Simulation summary

- amorphous Ga-Zn-O with Ga:Zn = 1:5, O atom (bonded to 1 Ga and 3 Zn at 1.89 to 2.25 Å), undefected host, quenched structure no. 3: LAK on r²SCAN geometries (remark: such values missed their lab check; a learned potential made the glass; the sign means little, as η is near 1) NQCC C_Q for ¹⁷O -2.68 MHz
- a-InGaZnO (In:Ga:Zn = 2:1:3), O atom (bonded to 3 Zn; to 1 In and 3 Zn without the defect; 1.49 Å from the defect) at interstitial H (charge +1; as a hydroxyl; nearest metals In at 2.4 Å, Zn at 2.4 Å, Zn at 2.5 Å, Zn at 2.6 Å and Zn at 2.7 Å): LAK on r²SCAN geometries (remark: such values missed their lab check; a learned potential made the glass) NQCC C_Q for ¹⁷O -2.97 MHz
- a-InGaZnO (In:Ga:Zn = 1:1:4), O atom (bonded to 1 Ga and 3 Zn; to 1 In, 1 Ga and 2 Zn without the defect; 3.51 Å from the defect) at interstitial H (charge -1; as a hydroxyl; nearest metals Zn at 2.3 Å, Zn at 2.7 Å, Zn at 2.7 Å, Ga at 2.8 Å and In at 2.8 Å): HSE06 on r²SCAN geometries (remark: such values missed their lab check; a learned potential made the glass; metals trap two of the electrons, and in HSE06 such forms are almost never as stable as charge +1; includes a lasting rearrangement of the glass) NQCC C_Q for ¹⁷O -2.59 MHz
- amorphous In-Zn oxide (In:Zn = 2:1), O atom (bonded to 4 In at 2.02 to 2.25 Å), defect-free, quenched sample 8: r²SCAN with semicore states (remark: such values missed their lab check; a learned potential made the glass) NQCC C_Q for ¹⁷O -1.15 MHz
- amorphous In-Ga-Zn oxide (In:Ga:Zn = 1:3:2), O atom (bonded to 1 In and 2 Ga at 1.84 to 2.15 Å), defect-free, quenched sample 6: r²SCAN with semicore states (remark: such values missed their lab check; a learned potential made the glass) NQCC C_Q for ¹⁷O 5.45 MHz
- a-In$_2$O$_3$, O atom (bonded to 4 In at 2.09 to 2.25 Å), undefected host, quenched structure no. 6: r²SCAN with semicore states (remark: such values missed their lab check; a learned potential made the glass) NQCC C_Q for ¹⁷O -1.87 MHz
- a-InGaZnO (In:Ga:Zn = 3:1:1), O atom (bonded to 2 In, 1 Ga and 1 Zn; to 2 In and 1 Zn without the defect; 1.64 Å from the defect) at an O vacancy with one H 3.9 Å away (charge -1; as H on metal; the missing O was bonded to 2 In and 1 Zn; the metals nearest to the vacant site are Ga at 1.1 Å, Zn at 1.8 Å, Zn at 2.0 Å, In at 3.3 Å and Zn at 3.4 Å): HSE06 on r²SCAN geometries (remark: such values missed their lab check; a learned potential made the glass; it may ionize in a larger cell; metals trap two of the electrons, and in HSE06 such forms are almost never as stable as charge +1) NQCC C_Q for ¹⁷O -2.75 MHz
- a-InGaZnO (In:Ga:Zn = 1:2:1), O atom (bonded to 1 In, 2 Ga and 1 Zn at 1.88 to 2.46 Å), undefected host, quenched structure no. 5: LAK on r²SCAN geometries (remark: such values missed their lab check; a learned potential made the glass) NQCC C_Q for ¹⁷O -2.09 MHz
- a-InGaZnO (In:Ga:Zn = 1:4:1), O atom (bonded to 1 In, 1 Ga and 1 Zn; 3.23 Å from the defect) at interstitial H (charge -1; as H on metal; nearest metals Ga at 1.6 Å, Ga at 1.6 Å, Ga at 2.5 Å, Ga at 3.1 Å and Ga at 3.3 Å): HSE06 on r²SCAN geometries (remark: such values missed their lab check; a learned potential made the glass; usually not the lowest form at this charge; includes a lasting rearrangement of the glass; the sign means little, as η is near 1) NQCC C_Q for ¹⁷O 4.22 MHz
- a-InGaZnO$_4$ model prepared by cooling at 3 K/ps, O atom (bonded to 1 In, 1 Ga and 1 Zn; 3.00 Å from the defect) at an O vacancy holding one H (charge -1; as H on metal; the missing O was bonded to 1 In, 1 Ga and 2 Zn; nearest metals Zn at 1.3 Å, Ga at 1.9 Å, Zn at 1.9 Å, In at 2.6 Å and Ga at 3.2 Å): HSE06 on r²SCAN geometries (remark: such values missed their lab check; a learned potential made the glass; it may ionize in a larger cell; metals trap two of the electrons, and in HSE06 such forms are almost never as stable as charge +1) NQCC C_Q for ¹⁷O 3.89 MHz
- amorphous In-Ga-O with In:Ga = 1:5, O atom (bonded to 1 In and 2 Ga at 1.87 to 2.10 Å), undefected host, quenched structure no. 5: r²SCAN with semicore states (remark: such values missed their lab check; a learned potential made the glass) NQCC C_Q for ¹⁷O 5.07 MHz
- amorphous In-Ga-O with In:Ga = 2:1, O atom (bonded to 4 In; 3.80 Å from the defect) at an O vacancy (charge +2; the missing O was bonded to 2 In and 1 Ga; nearest metals In at 2.0 Å, In at 2.1 Å, Ga at 2.4 Å, In at 2.9 Å and Ga at 3.4 Å): LAK on r²SCAN geometries (remark: such values missed their lab check; a learned potential made the glass; includes a lasting rearrangement of the glass) NQCC C_Q for ¹⁷O 1.17 MHz
- amorphous In-Ga-Zn oxide (In:Ga:Zn = 1:3:6), O atom (bonded to 1 Ga and 3 Zn; 3.04 Å from the defect) at interstitial H (charge -1; as a hydroxyl; nearest metals Zn at 2.5 Å, Ga at 2.5 Å, Zn at 2.5 Å, Ga at 2.7 Å and Zn at 3.0 Å): HSE06 on r²SCAN geometries (remark: such values missed their lab check; a learned potential made the glass; metals trap two of the electrons, and in HSE06 such forms are almost never as stable as charge +1; includes a lasting rearrangement of the glass) NQCC C_Q for ¹⁷O -1.71 MHz
- amorphous Ga-Zn-O with Ga:Zn = 1:1, O atom (bonded to 1 Ga and 3 Zn at 1.90 to 2.12 Å), undefected host, quenched structure no. 8: LAK on r²SCAN geometries (remark: such values missed their lab check; a learned potential made the glass) NQCC C_Q for ¹⁷O -1.33 MHz
- amorphous In-Zn-O with In:Zn = 1:1, O atom (bonded to 1 In and 3 Zn; 2.69 Å from the defect) at an O vacancy with one H 2.0 Å away (charge -1; as H on metal; the missing O was bonded to 3 In and 1 Zn; the metals nearest to the vacant site are Zn at 1.5 Å, In at 2.0 Å, In at 2.3 Å, In at 2.8 Å and In at 3.0 Å): LAK on r²SCAN geometries (remark: such values missed their lab check; a learned potential made the glass; it may ionize in a larger cell; metals trap two of the electrons, and in HSE06 such forms are almost never as stable as charge +1) NQCC C_Q for ¹⁷O -0.93 MHz
- amorphous In-Ga oxide (In:Ga = 3:1), O atom (bonded to 2 In and 1 Ga; 3.91 Å from the defect) at an O vacancy (charge 0; the missing O was bonded to 2 In and 1 Ga; nearest metals In at 1.6 Å, Ga at 1.6 Å, In at 2.3 Å, In at 3.2 Å and Ga at 3.5 Å): LAK on r²SCAN geometries (remark: such values missed their lab check; a learned potential made the glass) NQCC C_Q for ¹⁷O 5.36 MHz